First-principles data

At the optPBE-vdW level, La2Pd2SiAs [P-6m2] shows a density of states N(E) averaged over approximately EF ± 0.2 eV of 0.530 states/eV per atom.
According to DFT-r2SCAN, the Al(Si) defect in linzhiite (iron disilicide) (1 in 36) has a density of states N(E) averaged over approximately EF ± 0.4 eV of 0.347 states/eV per atom.
At the DFT-PBEsol level, the (010) surface of YNiZn3 [P21/m] (6.0 Å film) shows a surface energy per unit area of 1.35 J m⁻².
At the DFT-HSE06 level, a La2Pt3NiIn2(11-20) slab [P3m1] (11.4 Å film) shows a density of states N(E) averaged over approximately EF ± 0.2 eV of 0.382 states/eV per atom.
According to SevenNet-0 (machine-learned potential), the Fe(V) defect in Cr3Si-type V3Au (1 in 24) has a substitution energy E_sub of 0.10 eV.
According to DFT (LDA), a Pb2CdSnTe4(1 1 0) slab [P4mm] (9.5 Å film) has a computed band gap of 0.19 eV.
At the DFT-HSE06 level, the Co(Ru) defect in Ta2RuPt [I4/mmm] (1 in 8) shows a substitution energy E_sub of 1.43 eV.
According to TM, Co3Pd [I4/mmm] has a magnetization M of 1.43 μB/atom.
According to r2SCAN+SOC, Hf substituting for Ta (13-fold site) in Ta3Mn [P4/mmm] (1 in 24) (remark: doubtful: it includes the strain energy of another functional's geometry) has a substitution energy E_sub of 0.31 eV.
According to DFT-r2SCAN, Al substituting for Pt in L12 Pt3In [Pm-3m] (1 in 24) has a unit-cell parameter a of 4.014 Å, an average bond length at the dopant site (12 nearest neighbors) of 2.802 Å and an atomic volume change ΔΩ/Ω0 of -0.034 %.
According to r2SCAN+D3(BJ)-ATM, the Bi(Ge) defect in Ag2CdGeS4 [Pmn2_1] (1 in 4) has a total spin magnetic moment of the cell of 1 μ_B and a maximum atom-resolved spin moment of 0.175 μ_B.
According to DFT-HSE06, the neutral Zn(Rh) defect in ScRhZn4 [F-43m] (24-atom cell) has a computed energy gap between occupied and unoccupied states of 0.000 eV.
At the DFT-r2SCAN level, the neutral H(i) defect in Mo2CSi [P-6m2] (36-atom cell, from the pure elements) shows a formation energy E_f of 0.26 eV.
At the DFT-r2SCAN level, the neutral Cu(Ga) defect in Ta4CuGa [P4/mcc] (24-atom cell) shows a density of states N(E) averaged over approximately EF ± 0.4 eV of 0.707 states/eV per atom.
At the DFT-r2SCAN level, the Pd(Ni) defect (site 2 of 2) in Ni2Cu2Al3 [R3m] (12.5% Pd) shows a unit-cell parameter a of 2.710 Å, a unit cell dimension c of 42.40 Å, an average bond length at the dopant site (12 nearest neighbors) of 2.625 Å and an atomic volume change ΔΩ/Ω0 of 1.455 %.
At the DFT-PBEsol level, MnCo2Si [P4/mmm] shows a density of states N(E) averaged over approximately EF ± 0.4 eV of 0.427 states/eV per atom and a maximum atom-resolved spin moment of 2.910 μ_B. Measurements on MnCo2Si (Heusler, Fm-3m) find an ordered moment of 3.57 μB (for Mn).